Calculated properties

- r-BN (R3m): r²SCAN+rVV10 elastic shear modulus 102 GPa, E 248 GPa; vs experiment: BN (cubic, F-43m): shear modulus = 409 GPa (isotropic average); BN (hexagonal, P63/mmc): Young's modulus = 85.495 GPa (ceramic, 298 K, hot-pressed, parallel to pressing)
- NaCu5V2O12 (Pn-3), (110) surface: DFT-r2SCAN γ_surf 0.69 J m-2
- Lu4AuTa11O36 (P-1, #2): DFT-r2SCAN density 9.14 g/cm³, decomposition energy ΔE_d (compound minus competing phases) 45 meV atom⁻¹, cohesive energy E_c 7.09 eV per atom
- Cs7SbTe2 (Immm, #71): r²SCAN+rVV10 density 4.06 g/cm³, decomposition energy ΔE_d (compound minus competing phases) 21 meV atom⁻¹, cohesive energy E_c 2.29 eV per atom
- LuCo2Si2 (I4/mmm, #139): DFT-r2SCAN density 8.33 g/cm³, decomposition energy ΔE_d (compound minus competing phases) -88 meV atom⁻¹, cohesive energy E_c 5.35 eV per atom, electronic density of states at the Fermi level N(E_F) 0.39 per eV per atom
- Hg2ZnTe3 (Cc, #9): DFT-HSE06 calculated electronic band gap 0.66 eV
- Fe2RhAl2 (I4/mmm), (103) surface: DFT-r2SCAN vacuum work function 4.32 eV
- ZnGeN2 (Pca21): DFT-r2SCAN density 6.08 g/cm³, decomposition energy ΔE_d (compound minus competing phases) -225 meV atom⁻¹, cohesive energy E_c 4.07 eV per atom
- Ni2SiO4 olivine, (100) surface plane: DFT-r2SCAN γ_surf 1.08 J m-2
- RbTh2(AsO4)3 (C2/c, #15): DFT-PBEsol density 6.09 g/cm³
- Ac2CuGa3 (P6/mmm, #191): DFT-r2SCAN average volume per atom 25.5 Å3/atom
- BiAlO4 (P-421m, #113): DFT-r2SCAN density 7.40 g/cm³, decomposition energy ΔE_d (compound minus competing phases) 92 meV atom⁻¹, cohesive energy E_c 4.72 eV per atom
- CuPt-ordered InGaAs2 (R3m): DFT-HSE06 calculated electronic band gap 0.50 eV; vs experiment: Ga0.5In0.5As (alloy, F-43m): band gap = 0.72 eV (polycrystal, 300 K, direct, n = 5e16 to 2.5e18 cm-3, photoconductivity)
- CdBe4Te5 (I-4, #82): DFT-r2SCAN net magnetic moment μ 0.00 Bohr magnetons per atom
- Bi4Ge5RuO18 (P1, #1): r²SCANh calculated E_g (direct) 2.36 eV, density 6.39 g/cm³
- BaThCuZnSi2 (P3m1, #156): DFT-r2SCAN elastic shear modulus 46 GPa, E 115 GPa
- Hg2Mo3I7Br (P-1, #2): r²SCAN+rVV10 average volume per atom 33.5 Å3/atom
- Ti4Co7Ge (P-3m1, #164): DFT-r2SCAN average volume per atom 12.7 Å3/atom
- CsAgHfS3 (P21/m, #11): DFT-HSE06 calculated E_g (direct) 1.96 eV, calculated energy gap including spin-orbit interaction 1.90 eV, density 5.43 g/cm³, decomposition energy ΔE_d (compound minus competing phases) -4 meV atom⁻¹
- Al2CCl2 (R-3m, #166): r²SCAN+rVV10 E_f -0.89 eV per atom
- InGa3O3N2 (P63/mmc, #194): the study of doping limits (r²SCAN, against HSE06's band edges) p-type doping limit above the VBM 2.62 eV, n-type pinning energy below the CBM -0.60 eV
- Ag4SbTe (R3m, #160): r²SCAN+rVV10 elastic shear modulus 8 GPa, E 23 GPa
- Li17Zr9N17 (Cm, #8): DFT-r2SCAN net magnetic moment μ 0.00 Bohr magnetons per atom
- Zr3Ta2N4 (P63/mmc, #194), (10-13) surface plane: DFT-r2SCAN vacuum work function 3.44 eV
- Ca4MgS5 (I4/m, #87): DFT-r2SCAN electronic dielectric permittivity ε_el (r2SCAN meta-GGA) 4.69
- Ho3Ni6Si2 (Im-3m), interstitial C: DFT-r2SCAN (remark: 4f moments left out) binding energy of a single interstitial C atom 0.42 eV, relaxation volume of one C interstitial 0.8 Å^3, change in total magnetic moment of the cell on adding one C atom 0.00 μB
- Ba2Pd3Ag8Cd6 (R-3m, #166), (0001) surface plane: DFT-r2SCAN γ_surf 0.78 J m-2
- Li5SbTe (P4/mmm, #123), neutral vacancy on the tellurium sublattice (VTe): r²SCAN+rVV10 with the RPA's correction V_Te formation energy (RPA-corrected) 4.16 eV
- Ca3SnSe4 (Cmmm, #65), sodium substituting for calcium (NaCa): r²SCAN, against HSE06's band edges energy of the defect's acceptor level (E_VBM = 0) 0.35 eV, deepest defect energy level (above the VBM or below the CBM, whichever is closer) 0.35 eV
- SmCo2RuB2 (Cmmm, #65), (021) surface plane: DFT-r2SCAN γ_surf 2.21 J m-2
- BaGeSe2 (Pbcm, #57): DFT-r2SCAN elastic shear modulus 10 GPa, E 26 GPa
- NaW2O4F5 (P1): r²SCAN+rVV10 density 5.37 g/cm³, decomposition energy ΔE_d (compound minus competing phases) 80 meV atom⁻¹, cohesive energy E_c 5.45 eV per atom